Calculated properties

| crystal | theory | remark | result |
|---|---|---|---|
| Tl migration along O-Al-O (Al substituting for Si⁴⁺) at the Si(110)/SiO$_2$ interface (model C, around site 9, Si-O-Si angles 133° and 155°) | PET-MAD (a learned potential) | - | reaction energy of the hop 4.74 eV; activation barrier E$_a$ for the diffusion jump 5.17 eV |
| substitutional Se on Si site 1 (2 Ge and 2 Si neighbors) in layer 1 of the a-Ti$_{0.50}$(Si,Ge)0.50/Si$_{0.5}$Ge$_{0.5}$ interface (sample 11) | r2SCAN (VASP, relaxed) | - | segregation energy with respect to a bulk site -1.34 eV; change in electron barrier height (ΔΦ$_B$,n) -0.286 eV; volume expansion caused by the dopant 4.70 Å³ |
| O$_2$ on O-precovered Pd(111) (θ$_O$ = 3/8 ML, O away from the pair) | the mean of r2SCAN and BEEF-vdW | - | ΔE‡(O$_2$ dissociation) 0.66 eV; dissociative chemisorption energy ΔE$_{diss}$ of O$_2$ -0.334 eV; work function of the surface before the arrival of O$_2$ 6.20 eV |
| oxygen on Zr(0001), after 30 L of O2 at 300 K | kinetic Monte Carlo on PET-MAD (a learned potential) | - | surface coverage of O atoms 0.91 ML |
| substitutional In on Si site 1 (1 Ti, 2 Ge and 2 Si neighbors) in the amorphous Ti$_{0.50}$(Si,Ge)0.50 contact layer on Si$_{0.5}$Ge$_{0.5}$ (sample 5) | PET-MAD (a learned potential, unrelaxed) | - | segregation energy with respect to a bulk site -0.461 eV |
| B for Si in plane 3 (site 1, with 4 Si as neighbours) at a contact of amorphous Ni0.50Si0.50 on Si, sample 1 | a tunnelling model on HSE06 (our DFT code, unrelaxed) | - | decimal logarithm of the specific contact resistivity in ohm cm² -9.24 |
| single N hop via Si⁰-Si²⁺-O (Si(111)/SiO$_2$ interface, model A, entry #8, r(Si-Si) = 2.41 Å, θ(Si-O-Si) = 130°) | PET-MAD (a learned potential) | - | formation energy with respect to the atom in crystalline silicon -1.59 eV; reaction energy of the hop 4.29 eV |
| sample 1 of the Si/amorphous Ti$_{0.33}$Si$_{0.67}$ junction with Si replaced by Al at site 3 of the film (neighbour shell of 5 Ti and 2 Si) | HSE06+SOC | - | segregation energy with respect to a bulk site -1.36 eV; change in electron barrier height (ΔΦ$_B$,n) -0.0303 eV |
| Σ11(113) copper grain boundary in a 2-fold cell with the atom at its largest-volume site removed and the atom at its smallest-volume site replaced by silicon | r2SCAN (CP2K, on a learned potential's structure) | - | specific resistance 0.3944 fΩ m² |
| oxygen on Tc(0001) at +3.6% strain | PET-MAD (a learned potential) | - | oxygen adsorption energy (θ = 1/4 ML) -4.92 eV; O adsorption energy (θ = 1/4 → 1/2 ML) -4.52 eV; differential O adsorption energy from 1/2 to 1 ML -4.08 eV; out-of-plane O vibration frequency at 1/4 monolayer 507 1/cm |
| Sb hopping along Si⁴⁺-O-Si⁴⁺ in amorphous SiO2, model A (across 1: Si-O-Si 119°) | PET-MAD (a learned potential) | - | reaction energy of the hop -0.161 eV; activation barrier E$_a$ for the diffusion jump 0.246 eV |
| a (31-40) grain boundary in Ru with C in hole 2 and its roomy atom taken out and its tight atom taken out | DFT (r2SCAN) | - | GB segregation energy E$_{seg}$ per defect -1.35 eV; grain boundary energy (GBE) 2.54 J/m2; excess volume 0.747 Å; specific resistance 0.9985 fΩ m² |
| Σ3(111) grain boundary in Ir with S at interstitial site 1 | PET-MAD (a learned potential) | - | GB segregation energy E$_{seg}$ per defect -0.599 eV; excess volume 1.65 Å |
| gallium dopant on germanium site 10 (surrounded by 8 Ti) in the film of an a-Ti$_{0.50}$(Si,Ge)0.50-on-Si$_{0.5}$Ge$_{0.5}$ contact (sample 17) | a tunnelling model on HSE06+SOC | - | decimal logarithm of the specific contact resistivity in ohm cm² -8.74 |
| a Σ5(310) grain boundary in Mo with C in hole 3 and O for its roomy atom and O for its tight atom | PET-MAD (a learned potential) | - | GB segregation energy E$_{seg}$ per defect -1.50 eV; excess volume 1.96 Å |
| sulfur incorporated in the film on the Si site surrounded by 2 Ti and 3 Si atoms (site 1) in wide sample 3 of silicon contacted with amorphous Ti$_{0.50}$Si$_{0.50}$ | r2SCAN (VASP, unrelaxed) | - | segregation energy with respect to a bulk site -1.67 eV; change in electron barrier height (ΔΦ$_B$,n) -0.0695 eV |
| HF + Si$_2$O$_2$ ring reaction (H-terminated ring, F$_2$Si site) | MP2 (PySCF) | - | reaction barrier height ΔE‡ 0.486 eV; ΔE$_r$ -1.679 eV |
| oxygen adlayer formed by exposing Rh(111) to 100 langmuirs of O$_2$ at 700 K | PET-MAD (a learned potential) | - | differential adsorption energy ΔE$_{diff}$ of the last O adatoms -1.60 eV; average adsorption energy E$_{ads}$ per oxygen adatom -2.45 eV |
| P migration along the O–Ge–O path (Ge substituting for Si⁴⁺) at the Si(001)/SiO$_2$ interface (model A, around site 32, Si–O–Si angles of 167° and 165°) | HSE06 (CP2K, on a learned potential's structure, spin orbit: False) | - | reaction energy of the hop -0.260 eV; activation barrier E$_a$ for the diffusion jump 0.457 eV |
| aluminum diffusion via Si⁰-Si³⁺-O in the rough Si(001)/SiO$_2$ interface model (entry 6, d(Si-Si) = 2.26 Å, ∠Si-O-Si = 129°) with a net charge of +2 | PET-MAD (a learned potential) | - | reaction energy of the hop -0.111 eV; activation barrier E$_a$ for the diffusion jump 0.26 eV |
| O$_2$ on O-precovered 1 ML Os/Ir(111) (3/4 ML O, -1.5% strain) | BEEF-vdW (Quantum ESPRESSO) | may be unconverged | work function of the surface before the arrival of O$_2$ 6.23 eV |
| oxygen on a monolayer of Pt on Ru(0001), after 300 L of O2 at 600 K | kinetic Monte Carlo on the mean of r2SCAN and BEEF-vdW | - | surface coverage of O atoms 0.00 ML |
| Σ13(134) iridium grain boundary with P substituted at the spacious site, Si substituted at the compressed site and one H atom in interstitial void 3 | PET-MAD (a learned potential) | - | GB segregation energy E$_{seg}$ per defect -0.908 eV; grain boundary energy (GBE) 0.534 J/m2; excess volume 1.05 Å |
| Si hopping along O-Ge(for Si⁴⁺)-CH2(for O) at a Si(111)/SiO2 interface, model A (around 16: Si-O-Si 139° and 152°) | r2SCAN (VASP, relaxed, mesh: 3) | - | formation energy with respect to the atom in crystalline silicon 2.94 eV; reaction energy of the hop 0.372 eV |